single H2O molecule + free-standing graphene with an N-substituted divacancy (4 rim atoms replaced by N) / r2SCAN+rVV10 (remark: r2SCAN+rVV10 missed its lab check on the few such cases measured; one such state, which may not be the lowest) / dissociative chemisorption energy relative to the free gas molecule -0.213 eV
one H2 molecule on free-standing monolayer 1H-MoTe2 with a single Te vacancy in the top face / r2SCAN+rVV10 (remark: r2SCAN+rVV10 missed its lab check on the few such cases measured; one such state, which may not be the lowest) / dissociative chemisorption energy relative to the free gas molecule -0.86 eV
one HF molecule on freestanding 1H-MoS2 monolayer with a one-ring vacancy cluster of three Mo and three S atomic columns / r2SCAN+rVV10 (remark: r2SCAN+rVV10 missed its lab check on the few such cases measured; the empty sheet may be in a higher spin state; one such state, which may not be the lowest) / dissociative chemisorption energy relative to the free gas molecule -2.29 eV